Relaxed structures from a DFT study of the reaction Al-O-H* + GaMe3 → Al-O-GaMe2* + CH4 (next cycle's ligand exchange; following O-H* + AlMe3 → O-AlMe2* + CH4 and then O-AlMe2* + H2O → O-AlMe(OH)* + CH4 and then O-AlMe(OH)* + H2O → O-Al(OH)2* + CH4; the grafted Al is bonded to one O and one OH of the surface) on α-cristobalite SiO2(101) with 4.9 single silanols per nm²

They can include metastable forms, forms that only their symmetry keeps from distorting, and reference structures, such as a clean host or a free molecule. Many lattices were held, and may come from another functional. Learned potentials proposed many of the starting structures, and made any amorphous part.

A slab (1 Al, 3 C, 1 Ga, 26 H, 66 O and 32 Si atoms), relaxed in r2SCAN+rVV10 with the first 40 atoms held:
129
Lattice="12.8567 0 0 -2.0524 12.6918 0 0 0 27.5" pbc="T T F"
H 7.08 2.814 6
H 3.353 5.987 6
H -0.375 9.16 6
H 8.755 12.333 6
H 1.73 0.184 6.474
H 10.859 3.357 6.474
H 7.132 6.53 6.474
H 3.405 9.703 6.474
O 5.86 1.102 7.332
O 2.133 4.275 7.332
O 11.262 7.448 7.332
O 7.535 10.621 7.332
Si 6.589 2.542 7.355
Si 2.862 5.715 7.355
Si -0.866 8.888 7.355
Si 8.264 12.061 7.355
Si 2.254 0.294 7.843
O 9.266 0.518 7.774
Si 11.383 3.467 7.843
O 5.539 3.691 7.774
Si 7.656 6.64 7.843
O 1.812 6.864 7.774
Si 3.929 9.813 7.843
O 10.942 10.037 7.774
O 0 2.816 7.898
O 9.129 5.989 7.898
O 5.402 9.162 7.898
O 1.675 12.335 7.898
Si 5.232 0.017 8.345
O 2.383 1.84 8.29
Si 1.505 3.19 8.345
O 11.512 5.013 8.29
Si 10.634 6.363 8.345
O 7.785 8.186 8.29
Si 6.907 9.536 8.345
O 4.058 11.358 8.29
O 7.806 2.577 8.414
O 4.078 5.75 8.414
O 0.351 8.923 8.414
O 9.48 12.096 8.414
Si 9.105 1.719 8.859
O 10.408 2.675 8.866
Si 5.379 4.891 8.85
O 6.678 5.852 8.868
Si 1.651 8.064 8.851
O 2.954 9.02 8.868
Si 10.783 11.238 8.861
O -0.774 12.198 8.865
O 5.232 0.69 9.805
O 1.525 3.839 9.821
O 10.649 7.009 9.823
O 6.894 10.181 9.825
O 5.192 4.3 10.345
O 1.467 7.463 10.343
O 8.918 1.156 10.364
O 10.624 10.677 10.373
Si 4.557 0.481 11.248
O 0.034 2.211 11.245
O 9.139 5.398 11.248
Si 0.828 3.623 11.254
Si 9.954 6.8 11.258
O 5.417 8.607 11.322
Si 6.227 10.018 11.282
O 1.708 11.762 11.254
O 3.536 1.696 11.565
O -0.181 4.849 11.558
O 8.958 8.033 11.568
O 5.233 11.244 11.601
Si 9.37 1.396 11.905
Si 5.645 4.544 11.879
Si 1.901 7.723 11.881
Si 11.075 10.91 11.919
O 10.839 0.79 12.18
O 9.497 2.973 12.243
O 7.11 3.948 12.183
O 5.765 6.128 12.187
O 3.369 7.113 12.197
O 2.038 9.296 12.186
O -0.309 10.333 12.229
O 5.736 0.559 12.345
O -1.698 12.484 12.276
Si 12.387 1.173 12.394
O 1.976 3.659 12.398
Si 8.659 4.342 12.388
O 11.105 6.808 12.398
Si 4.922 7.482 12.369
O 7.411 10.026 12.383
Si 1.257 10.702 12.409
Si 3.304 2.797 12.732
Si -0.423 5.945 12.729
Si 8.72 9.144 12.728
O 4.57 3.803 12.837
O 0.837 6.959 12.834
O 10.005 10.118 12.85
Si 4.973 12.353 12.773
O 8.313 0.643 12.868
O -0.222 1.874 13.848
O 1.696 11.305 13.828
O 8.903 5.02 13.852
O 5.171 8.048 13.901
O 2.957 2.064 14.147
O -0.76 5.182 14.128
H 6.1 8.216 14.142
O 8.314 8.389 14.12
H 0.691 1.834 14.171
H -0.416 4.287 14.243
H 9.819 4.992 14.169
O 4.607 11.639 14.156
H 3.376 1.218 14.339
H 8.713 7.528 14.292
H 4.071 8.812 14.74
Al 3.1 11.126 14.822
O 3.332 9.341 15.174
H 0.289 9.525 15.872
H 3.176 9.049 16.097
H -0.282 11.164 16.21
O 2.776 11.771 16.412
C 0.093 10.247 16.672
H 3.431 12.306 16.866
H -0.713 9.836 17.288
H 2.757 8.128 17.525
Ga 1.672 10.603 17.802
C 2.922 9.048 18.106
H 3.987 9.305 18.07
H 3.2 0.141 18.982
H 2.732 8.738 19.14
C 1.659 11.911 19.272
H 2.675 12.171 19.589
H 1.144 11.512 20.151

A slab (1 Al, 3 C, 1 Ga, 26 H, 66 O and 32 Si atoms), relaxed in r2SCAN+rVV10 with the first 40 atoms held:
129
Lattice="12.8567 0 0 -2.0524 12.6918 0 0 0 27.5" pbc="T T F"
H 7.08 2.814 6
H 3.353 5.987 6
H -0.375 9.16 6
H 8.755 12.333 6
H 1.73 0.184 6.474
H 10.859 3.357 6.474
H 7.132 6.53 6.474
H 3.405 9.703 6.474
O 5.86 1.102 7.332
O 2.133 4.275 7.332
O 11.262 7.448 7.332
O 7.535 10.621 7.332
Si 6.589 2.542 7.355
Si 2.862 5.715 7.355
Si -0.866 8.888 7.355
Si 8.264 12.061 7.355
Si 2.254 0.294 7.843
O 9.266 0.518 7.774
Si 11.383 3.467 7.843
O 5.539 3.691 7.774
Si 7.656 6.64 7.843
O 1.812 6.864 7.774
Si 3.929 9.813 7.843
O 10.942 10.037 7.774
O 0 2.816 7.898
O 9.129 5.989 7.898
O 5.402 9.162 7.898
O 1.675 12.335 7.898
Si 5.232 0.017 8.345
O 2.383 1.84 8.29
Si 1.505 3.19 8.345
O 11.512 5.013 8.29
Si 10.634 6.363 8.345
O 7.785 8.186 8.29
Si 6.907 9.536 8.345
O 4.058 11.358 8.29
O 7.806 2.577 8.414
O 4.078 5.75 8.414
O 0.351 8.923 8.414
O 9.48 12.096 8.414
Si 5.378 4.889 8.849
Si 9.104 1.718 8.859
O 10.408 2.675 8.865
O 6.677 5.85 8.867
Si 1.653 8.064 8.852
O 2.953 9.022 8.866
Si 10.783 11.239 8.858
O -0.775 12.198 8.864
O 5.243 0.698 9.799
O 1.518 3.838 9.824
O 10.654 7.01 9.822
O 6.89 10.189 9.823
O 5.189 4.279 10.334
O 1.481 7.465 10.345
O 8.913 1.156 10.364
O 10.618 10.671 10.365
Si 4.557 0.495 11.237
O 9.144 5.399 11.244
O 1.693 11.786 11.236
O 0.018 2.231 11.257
Si 0.827 3.635 11.262
Si 9.956 6.802 11.257
O 5.418 8.614 11.315
Si 6.224 10.024 11.282
O 3.538 1.716 11.539
O -0.167 4.869 11.576
O 8.959 8.035 11.564
O 5.232 11.249 11.614
Si 9.362 1.396 11.906
Si 5.645 4.541 11.864
Si 1.92 7.75 11.88
Si 11.072 10.915 11.906
O 5.767 6.126 12.138
O 10.832 0.789 12.18
O 9.497 2.974 12.242
O 7.109 3.945 12.172
O 3.38 7.136 12.212
O 2.046 9.33 12.151
O -0.312 10.34 12.216
O -1.699 12.491 12.25
O 5.73 0.568 12.339
Si 12.379 1.174 12.392
O 1.976 3.659 12.407
Si 8.656 4.342 12.381
O 11.104 6.816 12.4
Si 4.942 7.485 12.372
O 7.415 10.03 12.378
Si 1.251 10.723 12.39
Si 3.311 2.798 12.722
Si -0.409 5.978 12.736
Si 8.724 9.149 12.72
O 4.571 3.811 12.832
O 0.84 7.003 12.831
O 10.007 10.126 12.844
Si 4.962 12.36 12.783
O 8.304 0.65 12.874
O 8.896 5.023 13.846
O 1.681 11.335 13.813
O -0.225 1.847 13.858
O 5.235 8.01 13.898
O 2.991 2.03 14.127
H 6.162 8.192 14.126
O 8.337 8.395 14.118
H 3.347 1.138 14.229
H 0.69 1.81 14.171
H 9.808 4.987 14.17
O -0.73 5.244 14.156
O 4.58 11.659 14.169
H -0.335 4.377 14.308
H 8.721 7.523 14.271
H 3.952 8.716 14.781
Al 3.101 10.985 14.756
H 2.228 6.257 15.047
O 3.191 9.241 15.107
H 2.948 4.686 15.49
H 3.942 6.158 15.514
C 2.945 5.757 15.698
H 0.311 9.577 16.451
O 2.779 11.329 16.484
H 2.668 5.916 16.741
H 0.669 7.888 16.836
Ga 2.749 9.327 17.029
H 3.333 11.929 16.987
C 0.853 8.922 17.137
H 5.202 9.551 17.661
H 4.608 7.929 18.042
C 4.357 8.993 18.072
H 0.455 9.065 18.143
H 4.229 9.275 19.119

A slab (1 Al, 3 C, 1 Ga, 26 H, 66 O and 32 Si atoms), relaxed in r2SCAN+rVV10 with the first 40 atoms held:
129
Lattice="12.8567 0 0 -2.0524 12.6918 0 0 0 27.5" pbc="T T F"
H 7.08 2.814 6
H 3.353 5.987 6
H -0.375 9.16 6
H 8.755 12.333 6
H 1.73 0.184 6.474
H 10.859 3.357 6.474
H 7.132 6.53 6.474
H 3.405 9.703 6.474
O 5.86 1.102 7.332
O 2.133 4.275 7.332
O 11.262 7.448 7.332
O 7.535 10.621 7.332
Si 6.589 2.542 7.355
Si 2.862 5.715 7.355
Si -0.866 8.888 7.355
Si 8.264 12.061 7.355
Si 2.254 0.294 7.843
O 9.266 0.518 7.774
Si 11.383 3.467 7.843
O 5.539 3.691 7.774
Si 7.656 6.64 7.843
O 1.812 6.864 7.774
Si 3.929 9.813 7.843
O 10.942 10.037 7.774
O 0 2.816 7.898
O 9.129 5.989 7.898
O 5.402 9.162 7.898
O 1.675 12.335 7.898
Si 5.232 0.017 8.345
O 2.383 1.84 8.29
Si 1.505 3.19 8.345
O 11.512 5.013 8.29
Si 10.634 6.363 8.345
O 7.785 8.186 8.29
Si 6.907 9.536 8.345
O 4.058 11.358 8.29
O 7.806 2.577 8.414
O 4.078 5.75 8.414
O 0.351 8.923 8.414
O 9.48 12.096 8.414
Si 5.381 4.893 8.847
Si 1.65 8.063 8.847
Si 9.101 1.717 8.856
O 10.408 2.67 8.866
O 6.679 5.855 8.865
O 2.954 9.017 8.868
Si 10.782 11.239 8.857
O -0.775 12.197 8.866
O 5.229 0.708 9.797
O 1.535 3.799 9.841
O 10.672 7.011 9.822
O 6.904 10.183 9.826
O 5.212 4.316 10.344
O 1.455 7.443 10.328
O 8.879 1.148 10.353
O 10.609 10.669 10.363
O 9.242 5.329 11.23
O 1.756 11.731 11.21
Si 4.584 0.465 11.251
O 0.054 2.187 11.308
Si 0.887 3.577 11.3
Si 10.01 6.754 11.265
O 5.461 8.571 11.3
Si 6.265 9.985 11.292
O 3.554 1.655 11.624
O -0.109 4.815 11.608
O 8.981 7.952 11.602
O 5.263 11.185 11.663
Si 1.938 7.691 11.849
Si 9.389 1.34 11.88
Si 5.704 4.546 11.868
Si -1.758 10.864 11.899
O 10.855 0.688 12.048
O 7.172 3.935 12.128
O 3.407 7.063 12.121
O -0.274 10.281 12.138
O 5.831 6.125 12.213
O 2.092 9.263 12.152
O 5.787 0.529 12.317
O 9.548 2.907 12.254
Si 4.947 7.458 12.347
Si 1.288 10.662 12.344
O -1.676 12.428 12.306
Si 12.377 1.104 12.389
O 2.035 3.592 12.439
Si 8.724 4.289 12.37
O 11.168 6.781 12.396
O 7.459 9.968 12.383
Si 8.763 9.084 12.743
Si 3.398 2.777 12.792
O 4.636 3.817 12.823
Si -0.36 5.929 12.754
O 0.897 6.951 12.846
O 10.057 10.051 12.842
Si 5 12.328 12.799
O 8.36 0.594 12.878
O 8.953 4.979 13.832
O 1.671 11.255 13.776
O 12.554 1.79 13.855
O 5.107 8.061 13.882
H 9.859 4.933 14.171
O -0.696 5.206 14.175
H 6.021 8.215 14.175
O 8.384 8.364 14.158
O 4.597 11.671 14.203
O 3.354 2.134 14.272
H -0.282 4.351 14.344
H 8.746 7.482 14.311
H 2.8 1.367 14.449
H 0.021 1.225 14.573
H 4.019 8.894 14.716
Al 3.046 11.232 14.815
H -0.461 12.407 14.851
O 3.364 9.455 15.235
H 0.594 9.359 15.466
H 2.62 8.923 15.558
C -0.645 12.616 15.911
H 1.569 0.984 16.138
H -1.692 12.373 16.129
O 2.461 11.952 16.29
C 0.52 9.526 16.548
H -0.432 9.076 16.851
H 3.007 12.389 16.946
Ga 0.541 11.461 17.027
H 1.298 8.962 17.08
C 0.85 11.98 18.904
H 3.181 0.343 18.985
H 1.64 11.381 19.367
H -0.054 11.841 19.504

A slab (1 Al, 3 C, 1 Ga, 26 H, 66 O and 32 Si atoms), relaxed in r2SCAN+rVV10 with the first 40 atoms held:
129
Lattice="12.8567 0 0 -2.0524 12.6918 0 0 0 27.5" pbc="T T F"
H 7.08 2.814 6
H 3.353 5.987 6
H -0.375 9.16 6
H 8.755 12.333 6
H 1.73 0.184 6.474
H 10.859 3.357 6.474
H 7.132 6.53 6.474
H 3.405 9.703 6.474
O 5.86 1.102 7.332
O 2.133 4.275 7.332
O 11.262 7.448 7.332
O 7.535 10.621 7.332
Si 6.589 2.542 7.355
Si 2.862 5.715 7.355
Si -0.866 8.888 7.355
Si 8.264 12.061 7.355
Si 2.254 0.294 7.843
O 9.266 0.518 7.774
Si 11.383 3.467 7.843
O 5.539 3.691 7.774
Si 7.656 6.64 7.843
O 1.812 6.864 7.774
Si 3.929 9.813 7.843
O 10.942 10.037 7.774
O 0 2.816 7.898
O 9.129 5.989 7.898
O 5.402 9.162 7.898
O 1.675 12.335 7.898
Si 5.232 0.017 8.345
O 2.383 1.84 8.29
Si 1.505 3.19 8.345
O 11.512 5.013 8.29
Si 10.634 6.363 8.345
O 7.785 8.186 8.29
Si 6.907 9.536 8.345
O 4.058 11.358 8.29
O 7.806 2.577 8.414
O 4.078 5.75 8.414
O 0.351 8.923 8.414
O 9.48 12.096 8.414
Si 5.381 4.894 8.846
Si 1.65 8.063 8.846
Si 9.102 1.718 8.856
O 10.408 2.671 8.866
O 6.679 5.855 8.865
O 2.953 9.018 8.868
Si 10.782 11.238 8.859
O -0.775 12.196 8.865
O 5.234 0.695 9.804
O 1.526 3.804 9.839
O 10.669 7.015 9.82
O 6.903 10.186 9.823
O 5.212 4.317 10.344
O 1.463 7.433 10.325
O 8.881 1.152 10.352
O 10.615 10.664 10.364
O 9.232 5.349 11.235
O 1.728 11.761 11.241
Si 4.576 0.482 11.258
O 0.053 2.201 11.322
Si 0.873 3.594 11.298
Si 10.002 6.773 11.264
O 5.446 8.593 11.307
Si 6.255 10.003 11.286
O 3.574 1.699 11.611
O -0.126 4.832 11.602
O 8.975 7.975 11.593
O 5.257 11.216 11.634
Si 1.937 7.7 11.846
Si 9.391 1.354 11.878
Si 5.706 4.559 11.865
Si 11.095 10.871 11.904
O 10.854 0.704 12.054
O 7.17 3.946 12.136
O 3.405 7.076 12.141
O 2.088 9.275 12.123
O 9.549 2.923 12.245
O 5.83 6.14 12.199
O -0.283 10.281 12.161
O 5.767 0.539 12.345
O -1.678 12.436 12.292
Si 12.378 1.11 12.403
O 2.029 3.638 12.43
Si 8.724 4.303 12.371
O 11.158 6.8 12.399
Si 4.946 7.473 12.353
O 7.448 9.994 12.377
Si 1.278 10.665 12.36
Si 8.748 9.105 12.736
Si 3.379 2.814 12.777
O 4.642 3.829 12.83
Si -0.37 5.946 12.75
O 0.89 6.966 12.84
O 10.045 10.065 12.846
Si 5.001 12.34 12.789
O 8.35 0.617 12.873
O 8.954 4.983 13.837
O 1.687 11.214 13.801
O 12.535 1.774 13.877
O 5.131 8.066 13.889
O 8.346 8.377 14.142
O 3.139 2.161 14.237
H 9.862 4.941 14.173
O -0.699 5.227 14.175
H 6.052 8.215 14.165
O 4.617 11.656 14.186
H -0.279 4.376 14.348
H 8.728 7.507 14.313
H 0.14 1.244 14.546
H 3.803 1.583 14.623
H 4.078 8.898 14.761
Al 3.076 11.21 14.814
H 1.851 0.372 15.192
O 3.437 9.463 15.295
H -1.337 11.704 15.319
H 2.711 8.933 15.663
H 0.747 9.238 15.657
C -0.735 12.416 15.892
O 2.492 12.065 16.221
H 0.654 0.335 16.515
C 0.73 9.493 16.725
Ga 0.584 11.462 17.032
H 3.054 12.337 16.95
H -0.158 8.995 17.129
H 1.585 9.047 17.25
H 3.171 0.519 18.858
C 0.955 12.129 18.853
H 1.829 11.647 19.303
H 0.106 11.933 19.515

A slab (1 Al, 3 C, 1 Ga, 26 H, 66 O and 32 Si atoms), relaxed in r2SCAN+rVV10 with the first 40 atoms held:
129
Lattice="12.8567 0 0 -2.0524 12.6918 0 0 0 27.5" pbc="T T F"
H 7.08 2.814 6
H 3.353 5.987 6
H -0.375 9.16 6
H 8.755 12.333 6
H 1.73 0.184 6.474
H 10.859 3.357 6.474
H 7.132 6.53 6.474
H 3.405 9.703 6.474
O 5.86 1.102 7.332
O 2.133 4.275 7.332
O 11.262 7.448 7.332
O 7.535 10.621 7.332
Si 6.589 2.542 7.355
Si 2.862 5.715 7.355
Si -0.866 8.888 7.355
Si 8.264 12.061 7.355
Si 2.254 0.294 7.843
O 9.266 0.518 7.774
Si 11.383 3.467 7.843
O 5.539 3.691 7.774
Si 7.656 6.64 7.843
O 1.812 6.864 7.774
Si 3.929 9.813 7.843
O 10.942 10.037 7.774
O 0 2.816 7.898
O 9.129 5.989 7.898
O 5.402 9.162 7.898
O 1.675 12.335 7.898
Si 5.232 0.017 8.345
O 2.383 1.84 8.29
Si 1.505 3.19 8.345
O 11.512 5.013 8.29
Si 10.634 6.363 8.345
O 7.785 8.186 8.29
Si 6.907 9.536 8.345
O 4.058 11.358 8.29
O 7.806 2.577 8.414
O 4.078 5.75 8.414
O 0.351 8.923 8.414
O 9.48 12.096 8.414
Si 5.381 4.891 8.848
Si 1.653 8.064 8.85
Si 9.101 1.718 8.854
O 10.409 2.67 8.867
O 6.679 5.853 8.865
O 2.954 9.021 8.866
Si 10.783 11.238 8.859
O -0.777 12.2 8.865
O 5.211 0.694 9.803
O 1.52 3.815 9.835
O 10.663 7.018 9.819
O 6.916 10.194 9.817
O 8.876 1.149 10.35
O 5.211 4.301 10.341
O 1.484 7.45 10.336
O 10.626 10.668 10.368
O 9.23 5.354 11.241
Si 4.568 0.509 11.269
O 0.071 2.217 11.341
Si 0.874 3.625 11.297
Si 9.992 6.783 11.262
O 5.442 8.612 11.292
Si 6.248 10.023 11.271
O 1.708 11.797 11.3
O 3.566 1.737 11.6
O -0.132 4.854 11.601
O 8.963 7.985 11.588
O 5.254 11.245 11.588
Si 9.368 1.351 11.879
Si 5.706 4.561 11.86
Si 1.95 7.732 11.861
Si 11.093 10.878 11.911
O 10.837 0.7 12.062
O 7.169 3.948 12.14
O 5.836 6.148 12.148
O 2.085 9.309 12.133
O 9.541 2.919 12.243
O 3.416 7.112 12.171
O -0.287 10.306 12.204
O 5.781 0.579 12.323
Si 4.969 7.485 12.345
O -1.696 12.449 12.296
Si 12.359 1.121 12.381
O 2.028 3.669 12.428
Si 8.721 4.304 12.376
O 11.15 6.822 12.394
O 7.437 10.015 12.368
Si 1.276 10.691 12.416
Si -0.371 5.98 12.743
Si 8.732 9.119 12.726
Si 3.385 2.842 12.777
O 4.641 3.855 12.843
O 0.89 6.989 12.835
O 10.031 10.076 12.843
Si 4.98 12.339 12.772
O 8.343 0.606 12.878
O 8.96 4.979 13.842
O 12.541 1.808 13.858
O 5.222 8.048 13.877
O 1.679 11.22 13.869
H 6.15 8.21 14.126
O 8.315 8.396 14.131
O 4.585 11.606 14.13
O 3.256 2.166 14.245
H 9.873 4.96 14.165
O -0.714 5.27 14.171
H 8.72 7.545 14.334
H 2.452 1.66 14.399
H -0.199 4.491 14.409
H 12.113 1.364 14.596
H 4.126 8.809 14.729
Al 3.102 11.089 14.845
O 3.377 9.302 15.181
H 3.302 9.015 16.118
O 2.855 11.584 16.498
H 5.832 10.167 16.563
H 2.457 12.414 16.764
H 6.04 11.7 17.408
C 5.681 10.673 17.522
H 3.437 7.991 17.61
H 1.875 8.852 17.656
C 2.892 8.831 18.066
Ga 3.8 10.63 18.128
H 6.325 10.175 18.255
H 2.779 8.539 19.116
H 5.54 0.165 19.404
C 3.138 11.829 19.542
H 2.044 11.839 19.576
H 3.486 11.502 20.527

A slab (1 Al, 3 C, 1 Ga, 26 H, 66 O and 32 Si atoms), relaxed in r2SCAN+rVV10 with the first 40 atoms held:
129
Lattice="12.8567 0 0 -2.0524 12.6918 0 0 0 27.5" pbc="T T F"
H 7.08 2.814 6
H 3.353 5.987 6
H -0.375 9.16 6
H 8.755 12.333 6
H 1.73 0.184 6.474
H 10.859 3.357 6.474
H 7.132 6.53 6.474
H 3.405 9.703 6.474
O 5.86 1.102 7.332
O 2.133 4.275 7.332
O 11.262 7.448 7.332
O 7.535 10.621 7.332
Si 6.589 2.542 7.355
Si 2.862 5.715 7.355
Si -0.866 8.888 7.355
Si 8.264 12.061 7.355
Si 2.254 0.294 7.843
O 9.266 0.518 7.774
Si 11.383 3.467 7.843
O 5.539 3.691 7.774
Si 7.656 6.64 7.843
O 1.812 6.864 7.774
Si 3.929 9.813 7.843
O 10.942 10.037 7.774
O 0 2.816 7.898
O 9.129 5.989 7.898
O 5.402 9.162 7.898
O 1.675 12.335 7.898
Si 5.232 0.017 8.345
O 2.383 1.84 8.29
Si 1.505 3.19 8.345
O 11.512 5.013 8.29
Si 10.634 6.363 8.345
O 7.785 8.186 8.29
Si 6.907 9.536 8.345
O 4.058 11.358 8.29
O 7.806 2.577 8.414
O 4.078 5.75 8.414
O 0.351 8.923 8.414
O 9.48 12.096 8.414
Si 1.648 8.062 8.848
Si 9.109 1.721 8.852
O 10.409 2.677 8.867
Si 5.378 4.892 8.855
O 6.679 5.85 8.865
O 2.952 9.019 8.867
Si 10.784 11.236 8.858
O -0.775 12.198 8.864
O 5.222 0.687 9.813
O 1.524 3.846 9.816
O 10.664 7.016 9.818
O 6.898 10.169 9.835
O 1.436 7.438 10.321
O 8.941 1.151 10.361
O 5.196 4.315 10.354
O 10.62 10.655 10.357
Si 4.523 0.47 11.248
O 9.16 5.397 11.227
O 1.711 11.737 11.241
O 0.073 2.204 11.252
Si 0.853 3.625 11.261
Si 9.975 6.798 11.253
O 5.44 8.561 11.326
Si 6.261 9.953 11.299
O 3.534 1.683 11.617
O -0.173 4.834 11.577
O 8.977 8.027 11.565
O 5.264 11.189 11.647
Si 1.92 7.685 11.845
Si 9.435 1.414 11.884
Si 5.662 4.543 11.891
Si -1.759 10.883 11.895
O 3.382 7.049 12.092
O 2.072 9.26 12.133
O 10.886 0.793 12.185
O 9.535 2.983 12.228
O 7.137 3.935 12.15
O 5.787 6.115 12.244
O -0.293 10.276 12.179
O -1.654 12.458 12.231
O 5.728 0.504 12.343
Si 12.449 1.151 12.396
O 2.009 3.675 12.387
Si 8.678 4.346 12.369
O 11.122 6.802 12.394
Si 4.908 7.46 12.4
O 7.435 9.988 12.409
Si 1.271 10.645 12.376
Si -0.404 5.945 12.736
Si 8.761 9.118 12.749
Si 5.021 12.396 12.679
O 8.354 0.654 12.843
Si 3.315 2.801 12.789
O 4.613 3.773 12.847
O 0.861 6.95 12.827
O 10.028 10.118 12.842
O 8.92 5.02 13.834
O 1.68 11.219 13.805
O -0.14 1.808 13.859
O 5.022 8.066 13.907
O 8.435 8.36 14.149
H 0.781 1.787 14.169
O 2.933 2.138 14.203
H 9.829 4.974 14.165
O -0.754 5.221 14.153
O 4.598 11.771 14.173
H 8.785 7.469 14.27
H 5.908 8.098 14.29
H -0.309 4.39 14.358
H 3.564 1.572 14.727
H 5.284 11.36 14.767
Al 2.87 11.677 14.937
H 6.613 10.105 15.105
O 4.555 0.548 15.552
H 6.908 11.783 15.63
H 3.201 9.527 15.896
C 6.592 10.786 15.965
O 3.322 10.457 16.111
H 4.979 0.894 16.34
H 7.421 10.429 16.588
Ga 5.052 10.702 17.283
H 6.879 0.599 17.37
H 4.996 8.15 17.617
C 4.604 12.467 18.057
C 4.947 9.015 18.286
H 3.552 12.519 18.355
H 4.019 8.948 18.86
H 5.779 8.924 18.99
H 5.198 12.648 18.958

A slab (1 Al, 2 C, 1 Ga, 22 H, 66 O and 32 Si atoms), relaxed in r2SCAN+rVV10 with the first 40 atoms held:
124
Lattice="12.8567 0 0 -2.0524 12.6918 0 0 0 27.5" pbc="T T F"
H 7.08 2.814 6
H 3.353 5.987 6
H -0.375 9.16 6
H 8.755 12.333 6
H 1.73 0.184 6.474
H 10.859 3.357 6.474
H 7.132 6.53 6.474
H 3.405 9.703 6.474
O 5.86 1.102 7.332
O 2.133 4.275 7.332
O 11.262 7.448 7.332
O 7.535 10.621 7.332
Si 6.589 2.542 7.355
Si 2.862 5.715 7.355
Si -0.866 8.888 7.355
Si 8.264 12.061 7.355
Si 2.254 0.294 7.843
O 9.266 0.518 7.774
Si 11.383 3.467 7.843
O 5.539 3.691 7.774
Si 7.656 6.64 7.843
O 1.812 6.864 7.774
Si 3.929 9.813 7.843
O 10.942 10.037 7.774
O 0 2.816 7.898
O 9.129 5.989 7.898
O 5.402 9.162 7.898
O 1.675 12.335 7.898
Si 5.232 0.017 8.345
O 2.383 1.84 8.29
Si 1.505 3.19 8.345
O 11.512 5.013 8.29
Si 10.634 6.363 8.345
O 7.785 8.186 8.29
Si 6.907 9.536 8.345
O 4.058 11.358 8.29
O 7.806 2.577 8.414
O 4.078 5.75 8.414
O 0.351 8.923 8.414
O 9.48 12.096 8.414
Si 9.106 1.723 8.851
O 10.41 2.674 8.867
Si 5.378 4.896 8.853
O 6.683 5.848 8.864
Si 1.648 8.06 8.85
O 2.952 9.017 8.866
Si 10.782 11.237 8.86
O -0.776 12.198 8.864
O 5.233 0.684 9.815
O 1.541 3.816 9.832
O 10.66 7.003 9.823
O 6.924 10.159 9.834
O 1.437 7.426 10.319
O 8.908 1.17 10.36
O 5.179 4.356 10.362
O 10.608 10.67 10.365
Si 4.544 0.426 11.249
O 1.729 11.699 11.2
O 0.049 2.196 11.269
Si 0.866 3.597 11.275
O 9.181 5.376 11.264
Si 9.993 6.78 11.269
O 5.47 8.515 11.302
Si 6.27 9.916 11.284
O 3.544 1.636 11.626
O -0.133 4.825 11.584
O 8.99 8.004 11.588
O 5.26 11.146 11.602
Si 1.938 7.665 11.84
Si 9.413 1.384 11.884
Si 5.673 4.56 11.892
Si -1.753 10.87 11.902
O 10.869 0.744 12.115
O 7.139 3.916 12.093
O 3.402 7.023 12.071
O 2.087 9.239 12.123
O -0.283 10.264 12.143
O 5.744 0.462 12.348
O 9.518 2.941 12.298
O 5.8 6.114 12.325
O -1.667 12.441 12.281
Si 12.418 1.125 12.389
O 2.01 3.588 12.422
Si 8.674 4.317 12.388
O 11.152 6.779 12.395
Si 4.914 7.469 12.426
O 7.434 9.966 12.409
Si 1.284 10.627 12.358
Si 5.024 12.33 12.662
O 8.357 0.587 12.834
Si 3.363 2.774 12.769
O 4.625 3.768 12.834
Si -0.373 5.928 12.753
O 0.897 6.923 12.837
Si 8.767 9.105 12.759
O 10.046 10.086 12.851
O 1.683 11.236 13.765
O -0.131 1.72 13.874
O 8.968 4.929 13.869
O 5.128 8.124 13.889
H -0.358 2.639 14.067
H 8.669 5.827 14.061
O 4.643 11.624 14.129
O -0.606 5.149 14.164
O 8.513 8.33 14.17
O 3.223 2.092 14.254
H 4.435 8.625 14.397
H 2.356 1.709 14.452
H 6.482 2.207 14.453
H 11.335 5.146 14.469
H 7.591 8.322 14.458
H 5.262 10.979 14.502
Al 2.911 11.294 14.983
C 6.213 2.568 15.449
H 6.058 3.648 15.385
O 3.511 9.689 15.383
Ga 4.633 1.64 16.145
H 7.065 2.384 16.111
O 2.707 12.526 16.093
H 3.191 9.222 16.156
H 3.003 3.317 17.213
H 2.343 1.667 17.272
C 3.252 2.266 17.378
H 3.593 2.156 18.412
